Formula & Space group & System & Method & Remark & Work function φ [eV] \\
\hline
(1 0 0) Nb$_2$TiVO$_8$ surface & No. 65 & 9.9 Å thick & DFT-PBEsol & doubtful: the cell isn't fully relaxed & 4.57 \\
Mg$_2$NiGa$_3$ & - & thin film exposing the (010) face, thickness: approx. 8 Å, indexing: ordered cell, substitution: In for outermost Mg & DFT-PBEsol & - & 4.18 \\